Computed values

LaNiO2 in P4/mmm
functional: PBE+D3
cell volume per atom: 13.0 A^3/atom